1. MoPt3 in P63/mmc, No. 194: MS-B86bl N(E) within ~0.2 eV of EF 0.675 states/eV per atom, total energy with respect to the Pmmn structure 50.12 meV per atom
2. Ta3Nb3W4Mo4 in Cmmm, No. 65: PET-OMat-S (machine-learned potential) enthalpy of formation -0.06 eV per atom
3. MoIr in R-3m, No. 166: DFT (r2SCAN) ρ 16.09 g/cc, ⟨dNN⟩ 2.747 Å, lattice constant a 2.747 Å, cell length c 13.65 Å, min. NN distance for Ir 2.747 Å
4. Mg4S2I3Br in Cm, No. 8: rVV10 (remark: doubtful) CBM effective mass 0.41 mₑ
5. YPdGeSi in Cmcm, No. 63, +0.5% (010) biaxial strain: MS0 N(E) within ~0.2 eV of EF 0.287 states/eV per atom
6. BaNiTe2O8 in R-3, No. 148, two-up, one-down spin sequence: LDA+U maximum local spin moment 1.696 μ_B, energy measured from the state obtained with initially parallel spins 0.508 meV per Ni atom
7. Ag8Si in I4/mmm, No. 139: DFT (r2SCAN) calculated bandgap 0.00 eV
8. In4Sn4BiSb3 in P3m1, No. 156: DFT (r2SCAN) lattice constant a 8.672 Å, cell length c 5.490 Å, ρ 7.006 g/cc, ⟨dNN⟩ 3.034 Å